First-principles data

We ran LDA (VWN) on Ru2B3 (space group P63/mmc) and found that its D(E) averaged from about 0.4 eV below to about 0.4 eV above EF is 0.213 states/eV per atom.

We ran rev-vdW-DF2 on L12 AlPt3 and found that its D(E) averaged from about 0.4 eV below to about 0.4 eV above EF is 0.584 states/eV per atom.

When Ba6GaBiSb (space group P-6) is calculated with rVV10, the D(E) averaged from about 0.4 eV below to about 0.4 eV above EF is 1.057 states/eV per atom.

When Si substituting for C in Ta2CN (space group P-6m2) (1 in 8) is calculated with HSE06, the D(E) averaged from about 0.4 eV below to about 0.4 eV above EF is 0.431 states/eV per atom.

We ran r2SCAN+rVV10 on PdCo4Se8 (space group I-4m2, no. 119) and found that its D(E) averaged from about 0.4 eV below to about 0.4 eV above EF is 0.510 states/eV per atom.

We ran HISS on the N_O defect (site 1 of 3) in IrLaO5 (space group C2/c, no. 15) (dopant: N, 5%) and found that its D(E) averaged from about 0.4 eV below to about 0.4 eV above EF is 0.002 states/eV per atom, its total spin magnetic moment of the cell is 5 Bohr magnetons and its highest spin moment of any atom is 1.062 Bohr magnetons.

When Cu3SbSe4 (space group I-42m) is calculated with PBEsol, the D(E) averaged from about 0.4 eV below to about 0.4 eV above EF is 0.389 states/eV per atom.

We ran LDA on SnRh3Sr2 (space group R-3m, no. 166) and found that its D(E) averaged from about 0.4 eV below to about 0.4 eV above EF is 0.625 states/eV per atom.

When MnRh2In (space group P4/mmm) (under -1% of biaxial strain in the (001) plane) is calculated with PBEsol, the D(E) averaged from about 0.4 eV below to about 0.4 eV above EF is 0.625 states/eV per atom, the spin polarization near the Fermi level is 63.92 % and the highest spin moment of any atom is 3.520 Bohr magnetons.

When a neutral Zn vacancy (site 1 of 2) in Zr5TiZn4 (space group P4/mmm) (40-atom cell) is calculated with vdW-DF3-opt1, the D(E) averaged from about 0.4 eV below to about 0.4 eV above EF is 0.938 states/eV per atom.

When the Pt_Si defect in tetragonal YSi2 (site fraction 1/20) is calculated with HSE06, the D(E) averaged from about 0.4 eV below to about 0.4 eV above EF is 0.339 states/eV per atom.

We ran HISS on GaRh5Y6 (space group Immm, no. 71) and found that its D(E) averaged from about 0.4 eV below to about 0.4 eV above EF is 0.422 states/eV per atom.